{"formula": "dimerized Si(100) (2×1) fully covered by NH2/H pairs, one per dimer, with the NH2 groups in line along one side of the row", "case": "I atom (bonded to Si) of intact adsorbed SiH2I2, θ = 0.85 nm⁻²", "xc": "PBEsol ΔSCF on r2SCAN+rVV10 geometries", "remark": "not checked against measurements; at best metastable, as a reacted form is lower", "I 3d5/2 binding energy shift relative to I bonded to Si in gas-phase SiH2I2 [eV]": -2.46}
{"formula": "decomposition of surface-bound MoCl4 to surface-bound MoCl3 and Cl on Mo(110) with 10.7 coadsorbed CO per nm²", "case": "supercell area of 1.12 nm²", "xc": "RPBE//rev-vdW-DF2", "remark": "the saddle has no imaginary mode on a rigid slab; it binds differently on the clean surface", "coverage-induced shift of the transition-state energy from its clean-surface value, both relative to the gas phase [eV]": 6.51}
{"formula": "3C-SiC", "sg": "F-43m", "case": "N_{i}, total magnetic moment 1 μB for q = 0 and 0 μB for q = -1", "xc": "DD-r2SCAN", "remark": "a lower electronic state was found; such values missed their lab check", "vertical absorption energy for exciting an electron from the defect at charge -1 to the conduction band [eV]": 1.01, "vertical emission energy for radiative capture of a hole by the defect in charge state -1 [eV]": 1.59}
{"formula": "cyclo[CH2CH2CH2CH2CH2CH2CH2CH2] on the Al/Cu-terminated θ-CuAl2(101) surface", "xc": "detailed balance with unit sticking on rev-vdW-DF2", "remark": "this method missed its lab check on binding energies", "log10 k_des(200 °C) in s⁻¹": 11.4, "log10 k_des(300 °C) in s⁻¹": 12.2, "log10 k_des(400 °C) in s⁻¹": 12.7}
{"formula": "TiAlN2", "sg": "I4_1/amd", "case": "C_{i}, kick-out configuration with C on the N site, in equilibrium with 1 bar CH4 and 1 bar H2, provided no compound precipitates", "xc": "RPBE on rescaled r2SCAN geometries", "remark": "not checked against measurements", "log₁₀ solubility of C (C/host atomic ratio) at 100 °C": -68.8, "log₁₀ solubility of C (C/host atomic ratio) at 400 °C": -35.9, "log₁₀ solubility of C (C/host atomic ratio) at 800 °C": -20.4}
{"formula": "lone Nb adatom on stepped Ru(0001) at the B step (triangular microfacet)", "xc": "transition-state theory on RPBE with PBEsol's prefactor", "remark": "the same calculation in r2SCAN+rVV10 missed its lab check on barriers", "step-edge diffusion hop rate per path along the lower side of the step at 25 °C [s⁻¹]": 7100, "step-edge diffusion hop rate per path along the lower side of the step at 100 °C [s⁻¹]": 360000, "step-edge diffusion hop rate per path along the lower side of the step at 250 °C [s⁻¹]": 3.2e+07, "step-edge diffusion hop rate per path along the lower side of the step at 400 °C [s⁻¹]": 3.8e+08}
{"formula": "a single Mn adatom at a B step (with a triangular microfacet) of Rh(111)", "xc": "transition-state theory on RPBE with PBEsol's prefactor", "remark": "the same calculation in r2SCAN+rVV10 missed its lab check on barriers; the prefactor is assumed, and may be tenfold off", "Γ_ex per path for step descent at 25 °C [s⁻¹]": 7300, "Γ_ex per path for step descent at 100 °C [s⁻¹]": 370000, "Γ_ex per path for step descent at 250 °C [s⁻¹]": 3.2e+07, "Γ_ex per path for step descent at 400 °C [s⁻¹]": 3.8e+08}
{"formula": "NH2O⁻-induced splitting of Si(OSiH3)3-OH (SiO2 model cluster) at its Si–O bond under aqueous conditions", "case": "associative pathway, 3 additional explicit waters, etchant concentration 1 mol/L", "xc": "LC-ωPBE-D3(BJ)/SMD//B3LYP-D4", "remark": "this method missed its lab check", "Gibbs free energy of association of the separated reactants into the reactant complex at 25 °C [kJ/mol]": -28.9, "Gibbs free energy of the first transition state (Si-O bond formation and H transfer) relative to the separated reactants at 25 °C [kJ/mol]": 18.6, "free energy of the adduct intermediate relative to the isolated reactants at 25 °C [kJ/mol]": -6.6, "ΔG_TS2 relative to the free reactants (Si-O breaking, T = 25 °C) [kJ/mol]": 62.7, "Gibbs energy ΔG of the post-reactive complex relative to the reactants at infinite separation (25 °C) [kJ/mol]": 42.4}
{"formula": "GaP", "sg": "F-43m", "case": "P recoil, one simulation of a primary knock-on atom with 4 bonds to gallium, 0 K cell of 144 atoms, launched with 11.9 eV roughly 3° off [111] and 68° from head-on toward a bonded neighbor, launch line passing 2.0 Å from the gallium atom 4.0 Å ahead", "xc": "RPBE on r2SCAN geometries", "remark": "not checked against measurements", "excess potential energy ΔE_pot over the pristine lattice at the trajectory's highest-energy snapshot [eV]": 9.65}
{"formula": "structurally distorted (100)-oriented cubic TaN with a bare surface", "case": "Cl atom (bonded to Mo, and to Ta of the surface; Cl-Mo 2.42 Å, Cl-surface Ta 2.40 Å) of intact adsorbed MoOCl4, θ = 0.65 nm⁻²", "xc": "r2SCAN+rVV10", "remark": "the thin slab distorts; the surface is metastable, as it has a lower form; partly dissociated, with a bond stretched by over 18%; at best metastable, as a reacted form is lower", "height relative to the topmost heavy atom of the surface before adsorption [Å]": 1.9}
{"formula": "hydroxylated monoclinic HfO2(001) surface bearing 7.6 bridging OH per nm²", "case": "reaction O-H* + O-InMe2* → (O)2InMe* + CH4 (later ligand exchange; following O-H* + InMe3 → O-InMe2* + CH4; the grafted In is bonded to two O of the surface), cell area 1.06 nm²", "xc": "rev-vdW-DF2//r2SCAN+rVV10", "remark": "r2SCAN+rVV10 missed its lab check on barriers", "activation energy [eV]": 1.10, "reverse activation barrier E_a,r with respect to the adsorbed products [eV]": 1.42}
{"formula": "hydroxylated (101) face of α-cristobalite SiO2 with 4.9 OH nm⁻² present as single silanols", "case": "band of the bend of OH bonded to Si (one mode per cell) at the reacting site after the step O-HfCl3* + MeOH → O-HfCl2(OMe)* + HCl (earlier: HfCl4 binds at O-H and loses Cl as HCl), 1.6 nm² surface cell", "xc": "GGA-PBEsol", "remark": "not checked against measurements; the product may have lower forms; rough, from few k-points", "IR intensity per cell summed over both in-plane directions [km/mol]": 40}